Sr<sub>3</sub>TiNb<sub>2</sub>O<sub>10</sub> (space group P2<sub>1</sub>/m, No. 11)
functional: a learned potential, harmonic, on a structure that the potential relaxed and DFT didn't
frequency of the softest zone-centre optic mode with a machine-learning interatomic potential (negative when imaginary): -130 1/cm
maximum phonon frequency at Γ from a machine-learned interatomic potential (no NAC): 864 1/cm
lowest vibrational wavenumber among modes that double the unit cell (machine-learned force field, negative when imaginary): -130 1/cm
wavenumber of the largest imaginary mode from a machine-learned force field (written as negative, 0 if absent): -130 1/cm
highest phonon wavenumber calculated with a machine-learning force field: 905 1/cm

Li<sub>4</sub>Ca<sub>3</sub>Si<sub>4</sub> (space group Immm, No. 71)
functional: a learned potential, harmonic, on a structure that the potential relaxed and DFT didn't
frequency of the softest zone-centre optic mode with a machine-learning interatomic potential (negative when imaginary): 69 1/cm
maximum phonon frequency at Γ from a machine-learned interatomic potential (no NAC): 447 1/cm
lowest vibrational wavenumber among modes that double the unit cell (machine-learned force field, negative when imaginary): 37 1/cm
wavenumber of the largest imaginary mode from a machine-learned force field (written as negative, 0 if absent): 0 1/cm
highest phonon wavenumber calculated with a machine-learning force field: 452 1/cm
average vibrational frequency calculated with a machine-learned force field: 236 1/cm

monoclinic Cl6 Na2 Pt1 (space group P21/c), element: Na
functional: a learned potential, harmonic, on a structure that the potential relaxed and DFT didn't
frequency of the softest zone-centre optic mode with a machine-learning interatomic potential (negative when imaginary): 36 1/cm
maximum phonon frequency at Γ from a machine-learned interatomic potential (no NAC): 349 1/cm
lowest vibrational wavenumber among modes that double the unit cell (machine-learned force field, negative when imaginary): 26 1/cm
wavenumber of the largest imaginary mode from a machine-learned force field (written as negative, 0 if absent): 0 1/cm
highest phonon wavenumber calculated with a machine-learning force field: 360 1/cm
average vibrational frequency calculated with a machine-learned force field: 176 1/cm

Li<sub>2</sub>WO<sub>4</sub> (space group C2/c, No. 15)
functional: a learned potential, harmonic, on a structure that the potential relaxed and DFT didn't
frequency of the softest zone-centre optic mode with a machine-learning interatomic potential (negative when imaginary): 77 1/cm
maximum phonon frequency at Γ from a machine-learned interatomic potential (no NAC): 904 1/cm
lowest vibrational wavenumber among modes that double the unit cell (machine-learned force field, negative when imaginary): 33 1/cm
wavenumber of the largest imaginary mode from a machine-learned force field (written as negative, 0 if absent): 0 1/cm
highest phonon wavenumber calculated with a machine-learning force field: 948 1/cm
average vibrational frequency calculated with a machine-learned force field: 401 1/cm

CeMg2Si2-type BaPd<sub>2</sub>As<sub>2</sub>, element: Pd
functional: a learned potential, harmonic, on a structure that the potential relaxed and DFT didn't
frequency of the softest zone-centre optic mode with a machine-learning interatomic potential (negative when imaginary): 85 1/cm
maximum phonon frequency at Γ from a machine-learned interatomic potential (no NAC): 227 1/cm
lowest vibrational wavenumber among modes that double the unit cell (machine-learned force field, negative when imaginary): 38 1/cm
wavenumber of the largest imaginary mode from a machine-learned force field (written as negative, 0 if absent): 0 1/cm
highest phonon wavenumber calculated with a machine-learning force field: 237 1/cm
average vibrational frequency calculated with a machine-learned force field: 123 1/cm

LuHf<sub>2</sub>Nb<sub>3</sub>In<sub>2</sub> (space group P4/mmm, No. 123)
functional: PET-MAD, harmonic (on a structure that the potential relaxed and DFT didn't)
frequency of the softest zone-centre optic mode with a machine-learning interatomic potential (negative when imaginary): 39 1/cm
maximum phonon frequency at Γ from a machine-learned interatomic potential (no NAC): 201 1/cm
lowest vibrational wavenumber among modes that double the unit cell (machine-learned force field, negative when imaginary): 20 1/cm
wavenumber of the largest imaginary mode from a machine-learned force field (written as negative, 0 if absent): 0 1/cm
highest phonon wavenumber calculated with a machine-learning force field: 201 1/cm
average vibrational frequency calculated with a machine-learned force field: 116 1/cm

NaSr<sub>3</sub>SbO<sub>6</sub> (space group R-3c, No. 167), element: Sb
functional: a learned potential, harmonic, on a structure that the potential relaxed and DFT didn't
frequency of the softest zone-centre optic mode with a machine-learning interatomic potential (negative when imaginary): 108 1/cm
maximum phonon frequency at Γ from a machine-learned interatomic potential (no NAC): 659 1/cm
lowest vibrational wavenumber among modes that double the unit cell (machine-learned force field, negative when imaginary): 76 1/cm
wavenumber of the largest imaginary mode from a machine-learned force field (written as negative, 0 if absent): 0 1/cm
highest phonon wavenumber calculated with a machine-learning force field: 670 1/cm
average vibrational frequency calculated with a machine-learned force field: 303 1/cm

NaTlS<sub>2</sub>O<sub>6</sub> (space group R3m, No. 160)
functional: a learned potential, harmonic, on a structure that the potential relaxed and DFT didn't
frequency of the softest zone-centre optic mode with a machine-learning interatomic potential (negative when imaginary): 57 1/cm
maximum phonon frequency at Γ from a machine-learned interatomic potential (no NAC): 1260 1/cm
lowest vibrational wavenumber among modes that double the unit cell (machine-learned force field, negative when imaginary): 35 1/cm
wavenumber of the largest imaginary mode from a machine-learned force field (written as negative, 0 if absent): 0 1/cm
highest phonon wavenumber calculated with a machine-learning force field: 1319 1/cm
average vibrational frequency calculated with a machine-learned force field: 442 1/cm

BaAuPb<sub>3</sub> (space group I4mm, No. 107), element: Ba
functional: a learned potential, harmonic, on a structure that the potential relaxed and DFT didn't
frequency of the softest zone-centre optic mode with a machine-learning interatomic potential (negative when imaginary): 28 1/cm
maximum phonon frequency at Γ from a machine-learned interatomic potential (no NAC): 127 1/cm
lowest vibrational wavenumber among modes that double the unit cell (machine-learned force field, negative when imaginary): 17 1/cm
wavenumber of the largest imaginary mode from a machine-learned force field (written as negative, 0 if absent): 0 1/cm
highest phonon wavenumber calculated with a machine-learning force field: 131 1/cm
average vibrational frequency calculated with a machine-learned force field: 70 1/cm

Ti4MoB2 (space group Cmmm)
functional: a learned potential, harmonic, on a structure that the potential relaxed and DFT didn't
frequency of the softest zone-centre optic mode with a machine-learning interatomic potential (negative when imaginary): 114 1/cm
maximum phonon frequency at Γ from a machine-learned interatomic potential (no NAC): 723 1/cm
lowest vibrational wavenumber among modes that double the unit cell (machine-learned force field, negative when imaginary): -23 1/cm
wavenumber of the largest imaginary mode from a machine-learned force field (written as negative, 0 if absent): -23 1/cm
highest phonon wavenumber calculated with a machine-learning force field: 726 1/cm

ZrAsTe (space group P4/nmm)
functional: PET-MAD, harmonic (on a structure that the potential relaxed and DFT didn't)
frequency of the softest zone-centre optic mode with a machine-learning interatomic potential (negative when imaginary): 58 1/cm
maximum phonon frequency at Γ from a machine-learned interatomic potential (no NAC): 226 1/cm
lowest vibrational wavenumber among modes that double the unit cell (machine-learned force field, negative when imaginary): 17 1/cm
wavenumber of the largest imaginary mode from a machine-learned force field (written as negative, 0 if absent): 0 1/cm
highest phonon wavenumber calculated with a machine-learning force field: 229 1/cm
average vibrational frequency calculated with a machine-learned force field: 137 1/cm

RuIrSb<sub>2</sub> (space group P2<sub>1</sub>/m, No. 11), element: Sb
functional: a learned potential, harmonic, on a structure that the potential relaxed and DFT didn't
frequency of the softest zone-centre optic mode with a machine-learning interatomic potential (negative when imaginary): 71 1/cm
maximum phonon frequency at Γ from a machine-learned interatomic potential (no NAC): 244 1/cm
lowest vibrational wavenumber among modes that double the unit cell (machine-learned force field, negative when imaginary): 53 1/cm
wavenumber of the largest imaginary mode from a machine-learned force field (written as negative, 0 if absent): 0 1/cm
highest phonon wavenumber calculated with a machine-learning force field: 259 1/cm
average vibrational frequency calculated with a machine-learned force field: 155 1/cm